Calculated properties

According to DFT (PBEsol), a neutral vacancy on the antimony sublattice (VSb) (site 1 of 2) in rhombohedral Al₇P₃As₂Sb₂ (space group R3m) (56-atom host supercell) has a calculated gap between filled and empty levels of 0.000 eV.

At the r2SCAN+D3(BJ) level, a neutral hydrogen interstitial (Hᵢ) in hexagonal BaAgBi (space group P6₃/mmc) (24-atom host supercell) (remark: doubtful: the moment doesn't fit the electron count, so bands are partly filled on this k-mesh) shows a calculated gap between filled and empty levels of 0.000 eV.